- clean (0001) surface of ruthenium, surface Ru atom (bonded to 9 Ru, and to F of the adsorbate; level with the adsorbate-free surface's top heavy atom) beside intact adsorbed CH3F, θ = 0.99 nm⁻²: r2SCAN+rVV10 Ru-Ru bond length (min) 2.59 Å, maximum Ru–Ru bond length 2.72 Å, d(Ru–F_ads) 2.39 Å